Computed values

| crystal | symmetry | functional | remark | result |
|---|---|---|---|---|
| Ga3PAs2 | Imm2 | DFT-PBEsol | doubtful | ⟨ε∞⟩ 12.65; average lattice thermal conductivity at room temperature 33.09 W/m·K; Tr(κL)/3 at room temperature with zero isotopic mass variance 33.74 W/m·K; static refractive index n(0) averaged over directions 3.557 |
| Cs₂TaOI₄Br | I4mm | DFT-r2SCAN | - | ⟨ε∞⟩ 3.558; static refractive index n(0) averaged over directions 1.886 |
| BaSrAl4O8 | P1 | DFT-r2SCAN | - | ⟨ε∞⟩ 2.806; static refractive index n(0) averaged over directions 1.675 |
| InBNAs | Amm2 | AK13 | - | ⟨ε∞⟩ 6.277; static refractive index n(0) averaged over directions 2.505 |